PBEsol run on orthorhombic chromium monoboride, [010] axis strained uniaxially by +1% finished: lowest optical phonon at the zone centre (negative if imaginary) = 281.1 cm⁻¹
MACE-MPA-0 (machine-learned potential) run on NaCuInS3 in Imm2, #44 finished: lowest optical phonon at the zone centre (negative if imaginary) = -163.8 cm⁻¹
AM05 run on germanium selenide, ultrathin sheet, in-plane εxx = εyy = +3% finished: lowest optical phonon at the zone centre (negative if imaginary) = 71.53 cm⁻¹
SevenNet-0 (machine-learned potential) run on RbLuSe2 in R-3m, #166 finished: lowest optical phonon at the zone centre (negative if imaginary) = 58.67 cm⁻¹
PET-OMat-S+D3(BJ) (machine-learned potential) run on SbAsSe2Te, ultrathin sheet finished: lowest optical phonon at the zone centre (negative if imaginary) = 51.54 cm⁻¹
PBEsol run on CdHgTe2 in P3m1, #156 finished: lowest optical phonon at the zone centre (negative if imaginary) = 21.18 cm⁻¹
SevenNet-0 (machine-learned potential) run on Cs4MgAs2Cl12 in R-3m, #166 finished: lowest optical phonon at the zone centre (negative if imaginary) = 22.35 cm⁻¹
PBE run on Fe3Si in Pm-3m, on the lattice of Fe3Ge finished: lowest optical phonon at the zone centre (negative if imaginary) = 188.8 cm⁻¹
SevenNet-l3i5 (machine-learned potential) run on Cs2Zn3N2Te in P6/mmm, #191 finished: lowest optical phonon at the zone centre (negative if imaginary) = -52.62 cm⁻¹
SevenNet-l3i5 (machine-learned potential) run on Ta5CrN6 in P-31m, #162 finished: lowest optical phonon at the zone centre (negative if imaginary) = -249.7 cm⁻¹
PBE run on vanadium diselenide, ultrathin sheet finished: lowest optical phonon at the zone centre (negative if imaginary) = 138.3 cm⁻¹
PET-OMat-S (machine-learned potential) run on RhCu in Cmmm finished: lowest optical phonon at the zone centre (negative if imaginary) = -74.61 cm⁻¹
PBEsol run on BiCuSeO in P4/nmm, #129, P = 7.5 GPa finished: lowest optical phonon at the zone centre (negative if imaginary) = 69.06 cm⁻¹
WC run on cubic perovskite BaMoO3 in Pm-3m, #221, P = 20 GPa finished: lowest optical phonon at the zone centre (negative if imaginary) = 174.7 cm⁻¹
PBEsol run on NiCuAl2 in P4/mmm, #123, (100)-plane biaxial strain: +1% finished: lowest optical phonon at the zone centre (negative if imaginary) = 147.7 cm⁻¹
CHGNet 0.3.0 (machine-learned potential) run on VMoN2 in P-3m1, #164, (0001)-plane biaxial strain: -1.5% finished: lowest optical phonon at the zone centre (negative if imaginary) = 95.91 cm⁻¹